Calculated properties

| crystal | symmetry | functional | lowest optical phonon at the zone centre (negative if imaginary) [cm⁻¹] |
|---|---|---|---|
| BeCdZn2S4 | I-42m | HSE06 hybrid DFT | 83.82 |